compound  space group  case  method  result
ordered Sn0.5Ge0.5  P-3m1  (0001) in-plane biaxial strain of -0.8%  LDA (VWN)  density of states N(E) averaged over approximately EF ± 0.2 eV 0.243 states/eV per atom; mean Fermi velocity ⟨vF⟩ 4.601 10⁵ m/s
CuAl4  R-3m  -  DFT-PBEsol  density of states N(E) averaged over approximately EF ± 0.2 eV 0.373 states/eV per atom; G_VRH 36.87 GPa; E_VRH 97.89 GPa; stiffness matrix element C11 140.5 GPa; stiffness matrix element C12 66.63 GPa; stiffness matrix element C13 68.45 GPa
Ta3CuZn2  P4/mmm  -  r2SCAN+rVV10  density of states N(E) averaged over approximately EF ± 0.2 eV 0.485 states/eV per atom
YAl2Ga2  I4/mmm  -  N12  density of states N(E) averaged over approximately EF ± 0.2 eV 0.562 states/eV per atom
LaCuSb  I4_1md  in the LaPtSb lattice  DFT-PBEsol  density of states N(E) averaged over approximately EF ± 0.2 eV 0.696 states/eV per atom; directionally averaged bare plasma frequency 2.558 eV; free-carrier plasma energy in the ab plane 2.816 eV; c-axis Drude plasma frequency 1.942 eV; direction-averaged ρλ 23.35 10⁻¹⁶ Ω m²; ρλ figure of merit for basal-plane transport 19.37 10⁻¹⁶ Ω m²
Ca2YCu3  P4/mmm  in the Ca2YZn3 lattice  optB88-vdW  density of states N(E) averaged over approximately EF ± 0.2 eV 0.796 states/eV per atom
Nb2CuSi2  Immm  -  hybrid DFT (HSE06)  density of states N(E) averaged over approximately EF ± 0.2 eV 0.354 states/eV per atom; G_VRH 113.1 GPa; E_VRH 285.1 GPa; νH 0.260; vL (polycrystal) 7.052 km s⁻¹; transverse sound velocity vt of the polycrystalline aggregate 4.015 km s⁻¹
ScRhPt2  P4/mmm  +2% uniaxial strain along [100], other dimensions held  DFT-PBEsol  density of states N(E) averaged over approximately EF ± 0.2 eV 0.846 states/eV per atom; mean Fermi velocity ⟨vF⟩ 4.181 10⁵ m/s; energy difference ΔE with respect to the unstrained lattice 6.080 meV per atom; uniaxial stress (+ tensile, − compressive) 6.316 GPa
TiSnTe4  P3m1  (0001) in-plane biaxial strain of +0.75%  hybrid DFT (HSE06)  density of states N(E) averaged over approximately EF ± 0.2 eV 0.226 states/eV per atom
V3Cu  Pm-3n  -  DFT (r2SCAN)  density of states N(E) averaged over approximately EF ± 0.2 eV 1.166 states/eV per atom; spin polarization ratio near the Fermi energy 35.42 %; maximum spin magnetic moment on a single atom 0.404 μB
TiNiGa  P-62m  -  DFT-PBEsol  density of states N(E) averaged over approximately EF ± 0.2 eV 0.662 states/eV per atom
NiPdZn2As2  P-4m2  -  DFT-PBEsol  density of states N(E) averaged over approximately EF ± 0.2 eV 0.345 states/eV per atom; G_VRH 27.11 GPa; E_VRH 75.74 GPa; stiffness matrix element C11 161.2 GPa; stiffness matrix element C12 90.68 GPa; stiffness matrix element C13 111.8 GPa